DFT results

formula & space group & case & functional & remark & result \\
\hline
interstitial O in amorphous In-Ga-Zn-O with an In:Ga:Zn atomic ratio of 3:1:2 & - & charge -2, as an oxide ion, with O bonded to Ga at 1.90 Å, Ga at 1.92 Å, Zn at 1.96 Å & r2SCAN & a learned potential made the glass & highest harmonic wavenumber of the defect's atoms, with the host held 617 cm-1; Bader charge of that O -1.33 e \\
a free-standing (101) film of 5 cation layers cut from tetragonal (P42/nmc) ZrO2 & - & indexed on a 3.6 × 3.6 × 5.2 Å cell, at -3% biaxial strain, bare & one-shot HSE06 on r2SCAN+rVV10 orbitals and geometries & not checked against measurements; the k-mesh can miss a band edge & ionisation energy (mean of both faces) 8.20 eV; electron affinity (mean of both faces) 2.62 eV; theoretical band gap (counting any surface states) 5.58 eV \\
H-Si(111) surface with each top Si atom singly terminated & - & etch step (*Si)3Si• + Br2(g) → (*Si)3SiBr + Br(g) (the dangling bond taking Br from Br2), 1.15 nm² cell & rev-vdW-DF2//r2SCAN+rVV10 & not checked against measurements & desorption energy of the gaseous product 0.59 eV \\
Ru (0001), bare & - & reaction HfCl4 → HfCl3* + Cl* at a full inhibitor layer of butanoic acid (bound by nPrCOOH → C4H7O2* + ½ H2; 6.3 per nm²), less one molecule per cell,, 1.57 nm² cell, gas at 10 Pa & transition-state theory on r2SCAN+rVV10 & not checked against measurements; from a constrained structure, not a true saddle; includes a rearrangement of the surface; the inhibitors move aside, over an unknown barrier; the top may be a constrained point on the way into the layer; with estimated vibrations & log10 of the reverse rate constant in s⁻¹ (250 °C) -10.2 \\
MFM capacitor of tetragonal (P4mm) KNbO$_{3}$ (001) with its Ni-terminated NiAl(001) top and bottom electrodes shorted & - & 17 cation planes thick, ending in KO, CsCl-type NiAl strained to fit the film, abrupt single-domain model, planes counted from the interface that the polarization points away from & r2SCAN+rVV10 & not checked against measurements & out-of-plane polar cation-anion offset in cation plane 7 0.06 Å; out-of-plane polar cation-anion offset in cation plane 8 0.10 Å; out-of-plane polar cation-anion offset in cation plane 9 0.06 Å; out-of-plane polar cation-anion offset in cation plane 10 0.10 Å; out-of-plane polar cation-anion offset in cation plane 11 0.06 Å; out-of-plane polar cation-anion offset in cation plane 12 0.10 Å \\
amorphous silicon oxycarbide with 9% C and no H (modelled as Si42C10O64) & - & one CO2 molecule, at one cell's lowest site, centred 2.97 Å from the nearest atom of the undisturbed glass, closest contact O to O 2.96 Å, at rest & r2SCAN+rVV10 & the glass is a bond-switching model; for the intact gas, which may also react with the glass & harmonic wavenumber of the guest with the glass held still (highest mode) 2410 cm-1; harmonic wavenumber of the guest with the glass held still (2nd highest mode) 1350 cm-1; harmonic wavenumber of the guest with the glass held still (3rd highest mode) 640 cm-1; harmonic wavenumber of the guest with the glass held still (4th highest mode) 640 cm-1; harmonic wavenumber of the guest with the glass held still (5th highest mode) 120 cm-1; harmonic wavenumber of the guest with the glass held still (6th highest mode) 90 cm-1 \\
single Y atom on a pristine 2D GaS sheet, one monolayer thick and freestanding & - & - & RPBE on r2SCAN+rVV10 geometries & the same calculation in r2SCAN+rVV10 missed its lab check; a lower state that displaces an atom of the sheet isn't counted & binding energy (at its deepest site, against the free atom, positive if bound) 2.22 eV \\
silicon carbide (SiC) & P6$_{3}$mc & (0001) 1SSF(4,2), 6H polytype, Zhdanov numbers counted towards the Si face, under 2% compressive biaxial strain in the plane & PBEsol on r2SCAN geometries & not checked against measurements & fault energy 3.3 mJ/m² \\
elementary step CH$_{3}$CH(CH$_{3}$)N* + * → CH$_{3}$C(CH$_{3}$)N* + H* on Cu(111) & - & - & RPBE//rev-vdW-DF2 & not checked against measurements & reaction energy (each species adsorbed separately) -0.04 eV \\
HfAl$_{2}$O$_{5}$ with an amorphous structure & - & reaction Hf-O + HF → Hf-F + H-O of one molecule with one Hf-O bond, at one 2.12 Å bond picked as typical, with the attacked Hf bonded to 8 O, and the leaving O to 3 Hf at angles of 90° and 95° to the bond & PBE0-D3(BJ) on r2SCAN+rVV10 geometries & a learned potential made the glass & theoretical gap of the cell at Γ (before the molecule comes) 6.43 eV \\
gas-phase dissociative electron attachment e⁻ + BF3(SMe2) → BF2(SMe2) + F⁻ & - & - & CCSD(T)//ωB97X-D3(BJ) & not checked against measurements & thermochemical threshold energy at 0 K 3.88 eV \\
F atom loss from gaseous ClF$_{2}$ to form ClF & - & - & PBE0-D3(BJ)//ωB97X-D3(BJ) & not checked against measurements & bond dissociation energy at 0 K 0.96 eV \\